DFT results

Crystal	Functional	Result
Au overlayer formed on −2%-strained Pd(100) at T = 260 K and F = 0.003 ML s⁻¹	DFT-PBE	terrace barrier 0.553 eV; descent barrier 0.483 eV
Pd deposited on Pd(100) at 310 K at a rate of 0.001 ML/s	VASP (PBE)	terrace barrier 0.737 eV; descent barrier 0.901 eV; log10 of the islands per cm² 12.91; seed left bare at 1 ML 30.1 %; atoms swapped into the seed 0.0 %